crystal; symmetry; case; method; remark; result
oxygen vacancy near the Al₂O₃/Al₀.₂₅Ga₀.₇₅N(0001) interface; -; a-Al₂O₃/Al₀.₂₅Ga₀.₇₅N(0001) Ga-face, interface 1, 3.1 Å into the a-Al₂O₃, site bonded to 3 Al, EF = E_VBM(Al₀.₂₅Ga₀.₇₅N), O₂ molecule reference; DFT (r2SCAN); "one site in one model; not checked against measurements"; "formation energy, charge state +1 4.60 eV; formation energy, charge state 0 6.73 eV"
reaction Ti(C6H6)* → Ti* + C6H6* on Si/Ti-terminated C54-TiSi2(131) (axes a < b < c); -; -; optB88-vdW//rev-vdW-DF2; "the same calculation in rev-vdW-DF2 missed its lab check; a much lower path may exist; only an estimate, as no saddle converged"; activation barrier relative to the adsorbed reactant 1.57 eV
single W adatom on a bilayer of Cu adopting the in-plane lattice of W(110); -; -; r2SCAN+rVV10; "probably depends on the cell's size; functionals disagree on its spin; the added element's arrangement is assumed"; "shortest distance to an Cu atom at the transition state of the lowest-barrier hop 2.39 Å; vertical distance above the clean surface's outermost atom at the saddle of the minimum-barrier hop 0.13 Å; Bader charge at the transition state for the most favourable hop 0.51 e; magnitude of the Hirshfeld atomic spin population N↑ − N↓ of the adatom at the easiest hop's saddle point 0.00 Bohr magnetons"
baddeleyite (zirconia); -; fluorine–silicon defect pair (F_{O}–Si_{Zr}), defect charge 0, S = 1/2, O position (4 × Zr, d_avg = 2.21 Å), ~C1 point symmetry; r2SCAN on HSE06 geometries; this charge is never the stable one; "spin population summed over all F atoms 0.05 electrons; spin population summed over all O atoms 0.29 electrons; spin population summed over all Si atoms 0.61 electrons; spin population summed over all Zr atoms 0.05 electrons"
rhenium (Re); P6₃/mmc; suspended (101̄0)-oriented film, 0.48 nm in thickness,, 4 atomic planes, both surfaces ending in Re 0.80 Å above the adjacent plane as cut; RPBE on rescaled r2SCAN geometries; this method missed its lab check on elements' work functions; workfunction ϕ 4.50 eV
bare monoclinic HfO2(-111); -; recoil ejection of Hf from the surface, kick 25° from the outward normal at a random open azimuth to the Hf atom, which has 6 Hf-O bonds to the surface and lies 0.91 Å below the highest atom, 1.31 nm² cell at 0 K, one trajectory after a recoil of 28.91 eV; r2SCAN molecular dynamics; may be off, as the trajectory didn't conserve energy well; "change in potential energy ΔU at t = 304.28 fs 19.93 eV; change in potential energy ΔU at t = 346.73 fs 20.57 eV"
alpha-quartz SiO₂(0001) bearing 9.7 geminal silanol groups per square nanometer; -; "surface O atom (bonded to Si, and to Al of the adsorbate; level with the adsorbate-free surface's top heavy atom) beside reacted Al(NMe2)3 (turned into C6H20AlN3 (with H2 from the slab, on O)), adsorbed at an areal density of 0.70/nm²"; HSE06 ΔSCF on r2SCAN+rVV10 geometries; "its lab check passed, but had no case like this; other products may be lower"; "BE(O 1s) relative to E_vac of the surface prior to adsorption (single-line experimental calibration) 537.13 eV; O 1s CLS relative to the substrate component -0.85 eV"
a bilayer of HfSSe (Se-Hf-S from the bottom) on SnS2 in AbC BaC stacking; -; sites lettered from the bottom, anions in capitals, strained to a common lattice; r2SCAN+rVV10; not checked against measurements; "E_tot − E_tot(AbC AcB stacking) -7.53 meV per unit cell; interlayer distance between facing atomic planes 3.104 Å; electrostatic potential step Δφ across the slab (vacuum above minus below) 14.1 mV; ω_shear (rigid layers) 16.5 cm⁻¹; interlayer breathing mode of rigid layers 30.7 cm⁻¹; net number of electrons transferred per unit area from the lower layer to the upper layer -0.15 ×10¹² cm⁻²"
amorphous In-Ga-Zn-O (In:Ga:Zn = 2:1:3); -; "In atom (bonded to 6 O; 2.82 Å from the defect) at interstitial H (charge -1; as a hydroxyl; nearest metals Zn at 2.4 Å, Ga at 2.4 Å, In at 2.6 Å, In at 2.8 Å and Zn at 3.0 Å)"; HSE06 on r2SCAN geometries; "such values missed their lab check, which had only other elements; a learned potential made the glass; metals trap two of the electrons, and in HSE06 such forms are almost never as stable as charge +1"; C_Q(¹¹⁵In) 164 MHz
monoclinic gallium oxide; -; fluorine–lithium defect pair (F_{O}–Li_{Ga}), charge +1, spin 1, on the Ga site with 4 O at a mean 1.84 Å and the O site with 3 Ga at a mean 1.91 Å, about Cs symmetry, nucleus: Ga with 4 O at 1.82 to 1.89 Å, 1.89 Å from the atom with the most spin, mean of 2 alike; hybrid DFT (HSE06); -; "∫(ρ↑ − ρ↓) dV over the atom's Voronoi cell -0.006 electrons; integrated s spin density inside the atomic PAW sphere -0.005 electrons; p-orbital spin population in the atom's PAW sphere -0.010 electrons; integrated d spin density inside the atomic PAW sphere 0.004 electrons"
amorphous In-Ga-Zn oxide (In:Ga:Zn = 3:1:1); -; "O atom (bonded to 2 In and 1 Ga; 2.96 Å from the defect) at an O vacancy (charge 0; the missing O was bonded to 3 In and 1 Zn; nearest metals In at 2.0 Å, In at 2.1 Å, Zn at 2.5 Å, In at 2.7 Å and Zn at 2.9 Å)"; HSE06 on r2SCAN geometries; "such values missed their lab check; a learned potential made the glass; it may ionize in a larger cell; the sign means little, as η is near 1"; C_Q(¹⁷O) 3.92 MHz
fluorinated wurtzite ZnO(101̄0) with 11.9 F per nm²; -; "B atom (in B2H6; bonded to 3 H, and to O of the surface) of reacted B2H6 (rearranged), adsorbed at an areal density of 0.75/nm²"; HSE06 ΔSCF on r2SCAN+rVV10 geometries; "not checked against measurements; the surface is metastable, as it has a lower form; other products may be lower"; B 1s XPS chemical shift referenced to the B atom bonded to B and 4 H in the free B₂H₆ molecule 0.02 eV
amorphous In-Zn-O with In:Zn = 1:3; -; O atom (bonded to 1 In and 3 Zn at 1.95 to 2.11 Å), quenched structure 7, no defects; LAK on r2SCAN geometries; "such values missed their lab check; a learned potential made the glass"; C_Q(¹⁷O) -1.76 MHz
product complex for the gas-phase ligand-exchange reaction PtHCl(CO)₂ + AlH₃ → PtH₂(CO)₂ + AlH₂Cl; -; calculated as a singlet; PBE0-D3(BJ)//ωB97X-D3(BJ); not checked against measurements; enthalpy minus the summed enthalpies of the isolated reactants, all at 298 K -195.1 kJ mol⁻¹
amorphous In-Zn-O with In:Zn = 1:5; -; "In atom (neighbours O at 2.13, 2.13, 2.15, 2.19 and 2.20 Å; nearest metal Zn at 2.96 Å; 5.37 Å from the defect) at an O vacancy with one H 2.0 Å away (charge 0; as H on metal; the missing O was bonded to 4 Zn; the metals nearest to the vacant site are Zn at 1.9 Å, Zn at 1.9 Å, Zn at 2.3 Å, Zn at 2.4 Å and Zn at 3.4 Å)"; DFT (r2SCAN); "a learned potential made the glass; it may ionize in a larger cell; this form is never the stable one in HSE06"; "local s spin magnetization inside the PAW sphere 0.002 electrons; p-orbital spin population in the atom's PAW sphere 0.001 electrons; d contribution to the atomic spin moment inside the PAW sphere 0.000 electrons"
single adatom of Ta at a step of type A (square microfacet) on Ti(0001); -; -; DFT (PBEsol); "the adatom is metastable, as it's lower once it enters or rearranges the surface; the program warned about an electronic state"; step-foot site energy referenced to the terrace -1.000 eV
subsurface F_i in PtSi(011) (Si termination); -; axis convention b < a < c, θ(F) = 1.3 nm⁻², preferred site 0–2.37 Å deep; BEEF-vdW on rescaled rev-vdW-DF2 geometries; the same calculation in rev-vdW-DF2 missed its lab check on pure metals; "E_abs of F (gas ref. HF − 0.5 H₂, exothermic negative) 1.39 eV; energy difference ΔE with respect to F at the surface adsorption site 3.21 eV"
SiH2I2 adsorbed on amorphous Al2O3 with 7.2 F per nm²; -; coverage 0.90 per nm², intact; ωB97M-V//r2SCAN+rVV10; "not checked against measurements; one small patch, and a learned potential made the glass; the surface is metastable, as it has a lower form"; adsorption energy (negative if bound) -0.89 eV
cluster of 5 Mn atoms on the bare InP(110) surface; -; most stable isomer lying flat on the surface; r2SCAN+rVV10; the flat form isn't level; "d_min(Mn-Mn) in the cluster 2.72 Å; closest contact with a surface P atom 2.40 Å; net Bader charge of the cluster 3.01 e; cluster net spin magnetic moment from Hirshfeld analysis 4.1 Bohr magnetons; adhesion energy relative to the free cluster frozen in its supported geometry (positive = bound) 10.45 eV"
Ag at the (11-21)[1-100] symmetric tilt grain boundary in hcp Ru; -; 1.19 solute atoms per nm²; DFT (PBEsol); the same calculation in r2SCAN missed its lab check; min. E_seg, E(most stable segregation site) − E(most stable site in bulk Ru) -0.47 eV
amorphous Si-O-C network in which 9% of the atoms are C and none are H (model stoichiometry Si₄₂C₁₀O₆₄); -; reaction Si-C + HBr → Si-Br + H-C of one molecule with one Si-C bond, attack at Si bearing 2 O and 2 C, at one 1.88 Å bond selected for a low-energy TS, leaving C attached to 4 Si with its other bonds at 87°, 109° and 139° to this one; r2SCAN+rVV10; "this method missed its lab check on reaction energies; the glass is a bond-switching model"; "reaction free energy ΔG (T = 25 °C, p = 1 bar for each gas) 1.62 eV; reaction free energy ΔG (T = 400 °C, p = 1 bar for each gas) 2.23 eV; reaction free energy ΔG (T = 900 °C, p = 1 bar for each gas) 3.02 eV"
bare Ge(100) showing the p(2×2) buckled-dimer structure; -; reaction WF6 → WF5* + F* (dissociative adsorption), surface cell area 1.28 nm²; rev-vdW-DF2//r2SCAN+rVV10; not checked against measurements; "E_ads of the unreacted molecule (negative = bound) -0.36 eV; reaction energy relative to the separated reactants -0.33 eV; reaction energy relative to the separated reactants, product at the best site found -0.48 eV"
amorphous In-Ga oxide (In:Ga = 2:1); -; metal with a share of the trapped electrons at an O vacancy (charge 0); LAK ΔSCF on r2SCAN geometries; "not checked against measurements; a learned potential made the glass; some sites may ionize in a larger cell; some sites aren't minima in HSE06; some sites include a lasting rearrangement of the glass"; average In 3d binding energy shift of the 19 In atoms coordinated by 5 O, with respect to the In average in the defect-free film -0.34 eV
gaseous MoO(Me-amd); -; name: (N,N'-dimethylacetamidinato)oxomolybdenum; binary-encounter-Bethe (BEB) theory on G0W0 levels//ωB97X-D3(BJ); not checked against measurements; "total electron-impact ionization cross section at 8 eV 0.247 Å²; total electron-impact ionization cross section at 10 eV 1.03 Å²; total electron-impact ionization cross section at 12 eV 2.13 Å²; total electron-impact ionization cross section at 15 eV 4.48 Å²; total electron-impact ionization cross section at 20 eV 9.24 Å²; total electron-impact ionization cross section at 30 eV 16.0 Å²"